Computed values

compound; space group; system; theory; result
Al6GaP3As4; P-1, no. 2; -; DFT-LDA; density of states within about 0.4 eV of the Fermi energy 0.375 states/eV per atom
MoZrO4(110) surface; I4_1/amd, no. 141; 5.3 Å thin film; HISS; electron affinity 2.28 eV
AlFe2CrB4; Pmmm, no. 47; Zn on the Al site (Zn_Al), substituted fraction x = 1/4; r2SCAN meta-GGA; "length of lattice vector a 2.856 Å; lattice parameter b 2.923 Å; c 8.080 Å; ⟨d⟩ from the doped site to its 2 NNs 2.222 Å; relative change in mean atomic volume -0.794 %"
TiTa5NiPt; Pmm2; -; HSE12s; calculated energy band gap 0.00 eV